First-principles data

Q: What does PBEsol (partly with r²SCAN force constants) + T-matrix and Boltzmann transport give for substitutional Ge on the Al site in alpha-Al2O3 in #167 (charge -3, Ge relaxed off the site, no free-carrier scattering, 1e20 defects/cm³) (remark: the same calculation in r2SCAN missed its lab check on dopants that give free carriers; the defect's scattering is probably a little low)?
A: The mean phonon-defect scattering rate τ⁻¹ at a frequency of 2 THz is 8.0 ns⁻¹, the mean phonon-defect scattering rate τ⁻¹ at a frequency of 3 THz is 140 ns⁻¹, the mean phonon-defect scattering rate τ⁻¹ at a frequency of 4 THz is 400 ns⁻¹, the mean phonon-defect scattering rate τ⁻¹ at a frequency of 6 THz is 330 ns⁻¹, the mean phonon-defect scattering rate τ⁻¹ at a frequency of 8 THz is 270 ns⁻¹ and the mean phonon-defect scattering rate τ⁻¹ at a frequency of 12 THz is 300 ns⁻¹.

Task: estimate the RPBE ΔSCF on r²SCAN+rVV10 geometries result for an O atom (bonded to C, and to Ti of the surface) of intact adsorbed MeCHO on pristine TiN(100) (coverage 0.86 per nm²) (remark: not checked against measurements).
Answer: core-level O 1s binding-energy shift (relative to O bonded to C in gaseous MeCHO, after adding the adsorbate-free surface's work function) -5.33 eV

Task: estimate the RPBE + dilute-defect thermodynamics result for a missing Al atom in Al2Lu in #227 (remark: not checked against measurements).
Answer: effective E_f of the defect in stoichiometric material at low T 1.48 eV

Task: estimate the r²SCAN-D4//ωB97X-D3(BJ) result for the reactant complex of the gas-phase ligand exchange AlH(CH3)2 + Zn(C2H5)2 → AlH(C2H5)(CH3) + Zn(C2H5)(CH3) (singlet) (remark: not checked against measurements).
Answer: enthalpy relative to the separated reactants at 298 K -97.0 kJ mol⁻¹

Task: estimate the DFT-r2SCAN result for the complex formed by substitutional Ti on the Si site and an interstitial H atom in beta-Si3N4 (charge +1, C1 symmetry, local vibrational mode: the 2nd highest of 4, a bend or wag of H across its bond to N).
Answer: proportion of the vibrational mode's kinetic energy localised on the hydrogen of the defect 0.92, squared amplitude of the normalised mass-weighted eigenvector on one N atom at a distance of 1.07 Å from the defect H 0.05 and vibration angle of the defect's H atom with respect to the c-axis 90 deg

Task: estimate the PBEsol (partly with r²SCAN force constants) + T-matrix and Boltzmann transport result for substitutional Bi on the C site in 4H-SiC (4H polytype, hexagonal (h) C site, charge +1, no free-carrier scattering, 1e20 defects/cm³, averaged over directions) (remark: the same calculation in r2SCAN missed its lab check on dopants that give free carriers; the defect's scattering is probably a little low; from a small supercell, whose images affect the defect strongly).
Answer: LTC at room temperature with the defect modelled solely by changes in interatomic force constants 261 W m-1 K-1

Task: estimate the HISS result for a Si vacancy near the interface of SiO2 on the polar faces of 4H-SiC (0.7 Å into the 4H-SiC from interface 1, the Si face, (0001), of 4H-SiC against SiO2, at a site bonded to 3 C + 1 O) (remark: one site in one model; the defect moves or rebonds away from this site; includes a wider rearrangement of the stack; not converged with the cell's size; the same calculation in HSE06 missed its lab check).
Answer: ε(0/-2) − E_VBM, 4H-SiC 2.56 eV

Q: What does a collision-limit estimate on ωB97M(2)//PBE0-D3(BJ) give for the gas-phase reaction In(NEt2)3 → In(NEt2)2 + NEt2 (remark: not checked against measurements)?
A: The log10 of an upper bound on the high-pressure rate constant in s⁻¹ at 200 °C is -5.6, the log10 of an upper bound on the high-pressure rate constant in s⁻¹ at 300 °C is -1.0 and the log10 of an upper bound on the high-pressure rate constant in s⁻¹ at 400 °C is 2.3.

Q: What does rev-vdW-DF2//r²SCAN+rVV10 give for AlMe2Cl adsorbed on α-cristobalite SiO2(101) with 4.9 NH2 per nm² (coverage 0.61 per nm², intact) (remark: not checked against measurements; the surface is metastable, as it has a lower form)?
A: The adsorption energy relative to half a free dimethylaluminium chloride molecule, [AlMe2Cl]2 is -0.98 eV.

Task: estimate the DFT-r2SCAN result for a Ga atom (bonded to 4 O; 1.91 Å from the defect) at an O vacancy (charge +2; the missing O was bonded to 1 In, 1 Ga and 2 Zn; nearest metals Ga at 1.9 Å, In at 2.1 Å, Zn at 2.5 Å, Zn at 2.5 Å and In at 3.7 Å) in melt-quenched amorphous InGaZnO4 (quench rate 3 K/ps) (remark: such values missed their lab check; a learned potential made the glass).
Answer: quadrupole interaction constant C_Q of the ⁷¹Ga nucleus 27.5 MHz and asymmetry parameter of the nuclear quadrupole interaction 0.46

Task: estimate the r²SCAN on r²SCAN+rVV10 geometries result for a C atom (in C6H5S; bonded to H and 2 C, and to Ru of the surface; C-C 1.44 Å, C-surface Ru 2.18 Å; one of 2 alike) of reacted PhSH (split into C6H5S (on Ru) and H (on Ru)) on bare Ru(0001) (coverage 0.99 per nm²) (remark: other products may be lower).
Answer: ground-state Bader charge of C -0.14 e, C Bader charge (core-hole state, incl. hole charge) -1.23 e, Bader electron gain ΔN of the adsorbate in response to core ionization (overestimates the transferred charge) 0.87 and initial-state ΔBE(C 1s) range across like atoms (max − min) 0.06 eV

Q: What does PBE0-D3(BJ)/SMD//B3LYP-D4 with no outer waters give for the aqueous equilibrium [Cu(H2O)6]²⁺ + SO4²⁻ ⇌ [Cu(SO4)(H2O)5] + H2O (ligand, in any protonation state: sulfate) (remark: the same calculation in ωB97M-V/SMD missed its lab check; the method's mean absolute error on like measurements is 8.8 log units)?
A: The log K for binding at 25 °C is 12.9.

Task: estimate the ωB97M-V//ωB97X-D3(BJ) result for the electron-induced dipolar dissociation of gaseous RuH2Cl2 into H⁻ and RuHCl2⁺ (remark: not checked against measurements).
Answer: thermodynamic threshold (T = 0 K) 11.37 eV

Q: What does B3LYP-D4/C-PCM with 12 explicit outer waters give for [Fe(OH)3(H2O)3] in water (octahedral, sextet)?
A: The mean bond length ⟨Fe–OH⟩ is 1.949 Å, the d_avg(Fe–OH₂) is 2.196 Å, the average number of hydrogen bonds donated to outer-sphere water molecules is 7.5 and the average number of H-bonds accepted from outer-shell waters is 6.5.

Q: What does r²SCAN+rVV10 with HSE06 band edges give for substitutional P on the S site in hexagonal CdS (in the growth that favours it most, with chemical potentials relative to the elements of -0.24 eV for P and -1.53 eV for S) (remark: not checked against measurements)?
A: The formation energy (charge +3, Fermi level at VBM) is 0.38 eV, the formation energy (charge +2, Fermi level at VBM) is 0.80 eV, the formation energy (charge +1, Fermi level at VBM) is 1.09 eV, the formation energy (charge -1, Fermi level at VBM) is 2.27 eV and the formation energy ΔE_f with the Fermi level at the center of the bandgap is 1.16 eV.

Q: What does RPBE//r²SCAN+rVV10 give for the reaction Sc* + 3 F* + CH4(g) → Sc vacancy + ScF2(CH3)(g) + HF(g) at a top Sc atom (originally bonded to 6 F) on sixfold-coordinated site on ScF3(100) (1.62 nm² cell) (remark: r2SCAN+rVV10 missed its lab check on which materials etch; includes a rearrangement of the surface; the vacancy's form may be peculiar to r2SCAN+rVV10)?
A: The energy of the overall reaction per atom removed is 6.77 eV.